Calculated properties

Calculations on Ni3Sn-type InTi₃ with DFT (LDA) (remark: doubtful: it includes the strain energy of another functional's geometry) yield a relative energy E_rel (reference: Pm3̄m structure) of -2.23 meV per atom.
Calculations on LuF₃ (Pm3̄m, cubic) (R3̄c symmetry prior to optimization) with PET-OMat-S (machine-learned potential) yield a relative energy E_rel (reference: Pm3̄m structure) of 0.00 meV per atom.
Calculations on InPt₃ (Cmmm, orthorhombic) with WC (remark: doubtful: it includes the strain energy of another functional's geometry) yield a relative energy E_rel (reference: Pm3̄m structure) of 85.62 meV per atom.
As measured, TaKO3 (Pm-3m) has a Poisson's ratio of 0.27 and a Debye temperature of 594 K (cubic perovskite, from elastic constants, low-temperature limit). Calculations on perovskite TaKO₃ (P4mm symmetry prior to optimization) with DFT-PBEsol yield a relative energy E_rel (reference: Pm3̄m structure) of 0.00 meV per atom, a ν_VRH of 0.239, a longitudinal acoustic velocity (polycrystalline average) of 7.325 km s⁻¹, a polycrystalline transverse sound velocity of 4.290 km s⁻¹ and a ΘD (elastic) of 606.9 K.